Q: What does DD-PBE0 on HSE06 geometries give for a B–N defect pair (B_Si–N_O) in low quartz (SiO2) (charge -1, spin 1/2, about C1 symmetry, nucleus: Si with 3 O at 1.63 Å and 1 N at 1.69 Å, 1.69 Å from the atom with the most spin)?
A: The atomic spin population (Voronoi partitioning) is 0.022 electrons.

Q: What does RPBE//rev-vdW-DF2 give for the dissociation of adsorbed MoF4 into adsorbed MoF3 and F on Mo(110)?
A: The forward barrier Ea,fwd, referenced to the adsorbed reactant is 0.56 eV.

Q: What does HSE06 hybrid DFT give for Nb incorporated on the Si sublattice (Nb_Si) in zircon-type ZrSiO4?
A: The nearest-neighbour Nb–O distance, charge state +1 is 1.80 Å, the Nb off-site displacement, q = +1 is 0.00 Å, the nearest-neighbour Nb–O distance, charge state 0 is 1.86 Å, the Nb off-site displacement, q = 0 is 0.00 Å, the nearest-neighbour Nb–O distance, charge state -1 is 1.92 Å and the Nb off-site displacement, q = -1 is 0.00 Å.

Q: What does RPBE ΔSCF on r2SCAN+rVV10 geometries give for a Xe atom (bonded to Ru of the surface) of reacted XeF2 (split into Xe (on Ru), F (on Al) and F (on Al and Ru)) on bare RuAl(110) (coverage 1.00 per nm²) (remark: its lab check passed, but had no case like this; other products may be lower)?
A: The xenon 3d5/2 electron binding energy below the Fermi level after calibration against a single experimental peak is 670.24 eV.

Task: estimate the r2SCAN meta-GGA result for interstitial C in monoclinic HfO2 (P21/c) (charge +2) (remark: such values missed their lab check).
Answer: O 1s initial-state CLS (binding-energy scale, perfect-crystal reference) of one atom at a distance of 4.4 Å from the defect centre 0.73 eV

Task: estimate the a collision-limit estimate on r2SCAN-D4//PBE0-D3(BJ) result for the gas-phase reaction Ag(hfac)(PH3) → Ag(hfac) + PH3 (hfac: hexafluoroacetylacetonato) (remark: not checked against measurements).
Answer: log10 of an upper bound on the high-pressure rate constant in s⁻¹ at 200 °C 1.1, log10 of an upper bound on the high-pressure rate constant in s⁻¹ at 300 °C 3.8 and log10 of an upper bound on the high-pressure rate constant in s⁻¹ at 400 °C 5.7

Q: What does r2SCAN+rVV10//rev-vdW-DF2 give for RuH2(PF3)3* → RuH2(PF3)2* + PF3* on Ru(0001) (remark: the same calculation in rev-vdW-DF2 missed its lab check; an earlier saddle may be higher)?
A: The forward barrier Ea,fwd, referenced to the adsorbed reactant is 0.15 eV.

Q: What does r2SCAN meta-GGA give for an O atom (bonded to 1 In, 1 Ga and 1 Zn; 3.19 Å from the defect) at interstitial H (charge -1; as H on metal; nearest metals Zn at 1.6 Å, Zn at 1.8 Å, Ga at 2.6 Å, Zn at 2.7 Å and In at 3.2 Å) in amorphous InGaZnO4 (a-InGaZnO4) (remark: such values missed their lab check; a learned potential made the glass; usually not the lowest form at this charge)?
A: The ¹⁷O quadrupole coupling constant (C_Q) is 5.09 MHz and the ηQ is 0.70.

Q: What does optB88-vdW//rev-vdW-DF2 give for the reaction CH3N(C)CH2CH2NCH3* → CH3N(C)CH2CH2NCH2* + H* on Al/Ni-terminated NiAl(110) (remark: the same calculation in rev-vdW-DF2 missed its lab check)?
A: The forward barrier Ea,fwd, referenced to the adsorbed reactant is 0.95 eV.

Q: What does r2SCAN+rVV10 give for the band of the bend of GeH bonded to three Ge (2 modes per cell) at the reacting site before the step SiH2Cl2(g) → SiHCl2* + H* (at two bonded surface atoms (bare Ge and bare Ge)) on otherwise hydrogen-terminated Ge(110) surface (1.4 nm² cell) (remark: not checked against measurements; this method's intensities are noisy on Si and Ge, and weak ones by twofold or more)?
A: The infrared band strength per cell for out-of-plane polarisation is 0.6 km/mol.

Task: estimate the detailed balance with unit sticking on optB88-vdW//rev-vdW-DF2 result for AlI surface species on an Al3Ti(110) slab with aluminum termination (remark: the same calculation in rev-vdW-DF2 missed its lab check on binding energies).
Answer: lg(k_des/s⁻¹) at T = 200 °C -5.7, lg(k_des/s⁻¹) at T = 300 °C -1.9 and lg(k_des/s⁻¹) at T = 400 °C 0.7

Q: What does optB88-vdW//rev-vdW-DF2 give for the surface reaction CH3CH2OH_ads → CH3CHOH_ads + H_ads on Ir(111) with 11.6 × 10¹⁴ cm⁻² of preadsorbed F (1.03 nm² cell) (remark: the same calculation in rev-vdW-DF2 missed its lab check on clean surfaces' barriers; any barrier to entering the layer is left out)?
A: The energy of the activated complex relative to the reactant in the gas phase is -1.45 eV.